Calculations on an F atom (in CF; bonded to C) of reacted CF2 (split into CF (on Hf and O) and F (on Hf)) on clean monoclinic HfO2(-111) slab (surface coverage 0.76 nm⁻²) with r2SCAN on r2SCAN+rVV10 geometries (remark: other products may be lower) yield a Bader charge of F (ground state) of -0.66 e, a Bader charge of F (with the core hole, counting its charge) of 0.06 e and an adsorbate's gain of Bader electrons with the core hole (which overstates the charge transfer) of 0.37.
Calculations on an F atom (bonded to C; F-C 1.37 Å) of intact adsorbed hexafluorobutadiene on bare MgO(100) (coverage 0.71 per nm²) with r2SCAN on r2SCAN+rVV10 geometries (remark: at best metastable, as a reacted form is lower) yield a Bader charge of F (ground state) of -0.65 e, a Bader charge of F (with the core hole, counting its charge) of 0.06 e and an adsorbate's gain of Bader electrons with the core hole (which overstates the charge transfer) of 0.15.
With r2SCAN on r2SCAN+rVV10 geometries, we obtain for an F atom (bonded to B, and to W of the surface; one of 3 alike) of intact adsorbed BF3 on uncovered (110) face of tungsten (surface coverage 0.88 nm⁻²) a Bader charge of F (ground state) of -0.84 e, a Bader charge of F (with the core hole, counting its charge) of -0.09 e, an adsorbate's gain of Bader electrons with the core hole (which overstates the charge transfer) of 0.48 and a range of the initial-state F 1s shifts over the like atoms (highest less lowest) of 0.25 eV.
With r2SCAN on r2SCAN+rVV10 geometries, we obtain for an F atom (in C5HF6O2; bonded to C; one of 6 alike) of reacted hexafluoroacetylacetone (enol) (split into C5HF6O2 (on Ti) and H (on O)) on bare r-TiO2(110) (rutile phase) (surface coverage 0.87 nm⁻²) (remark: other products may be lower) a Bader charge of F (ground state) of -0.65 e, a Bader charge of F (with the core hole, counting its charge) of 0.08 e, an adsorbate's gain of Bader electrons with the core hole (which overstates the charge transfer) of 0.13 and a range of the initial-state F 1s shifts over the like atoms (highest less lowest) of 0.09 eV.
Calculations on a surface F atom (bonded to Si of the adsorbate; 0.2 Å below the adsorbate-free surface's top heavy atom) beside reacted SiH3(NMe2) (split into C2H8FNSi (with F from the slab, with no bond to the surface) and H (on Si)) on silicon (100) surface in the 2×1 reconstruction with one fluorine atom bonded to each dimer atom (surface coverage 0.85 nm⁻²) with r2SCAN on r2SCAN+rVV10 geometries (remark: other products may be lower) yield a Bader charge of F (ground state) of -0.88 e and a Bader charge of F (with the core hole, counting its charge) of -0.07 e.
Calculations on an F atom (in F4S; bonded to S; F-S 1.63 Å) of reacted SF6 (split into F4S (on La) and 2 × F (on La)) on hexagonal La2O3 with a bare (0001) surface (surface coverage 0.83 nm⁻²) with r2SCAN on r2SCAN+rVV10 geometries (remark: other products may be lower; a little less sure, as it converged slowly) yield a Bader charge of F (with the core hole, counting its charge) of 0.05 e and an adsorbate's gain of Bader electrons with the core hole (which overstates the charge transfer) of 0.13.
Calculations on an F atom (in F5W; bonded to W) of the adsorbed product of the step O-H* + WF6 → O-WF5* + HF on hydroxylated rutile SnO2(110) (OH_t 4.7 nm⁻², OH_br 4.7 nm⁻²) (surface coverage 0.78 nm⁻²) with r2SCAN on r2SCAN+rVV10 geometries (remark: the product may have lower forms; less sure, as electrons probably drifted into a level that the hole pulls down) yield a Bader charge of F (with the core hole, counting its charge) of 0.06 e and an adsorbate's gain of Bader electrons with the core hole (which overstates the charge transfer) of 0.28.
Calculations on a single F atom inserted into amorphous W2C (in one cell, at the most stable site, with nearby atoms W 2.01, W 2.16, C 2.45 Å away) with r2SCAN meta-GGA (remark: a most stable site has a host atom moved to another place, and a lower one may have been missed; a learned potential made the glass) yield a Bader charge of F of -0.76 e, a rough partial volume of F of 9.1 Å³ and a largest displacement of a host atom (one of C) of 2.88 Å.
Calculations on a complex of F replacing O and La replacing Hf in ordered Hf0.5Zr0.5O2 (space group Pc, No. 7) (polar orthorhombic phase, Hf and Zr in alternate (001) planes, charge -2, on the O site with 2 Zr at 2.04 to 2.16 Å and 1 Hf at 2.13 Å, atom: F with 2 Zr at 2.17 Å, 1 La at 2.47 Å and 5 O at 2.57 to 2.77 Å, part of the defect) with r2SCAN meta-GGA yield a Bader charge of F (ground state) of -0.81 e.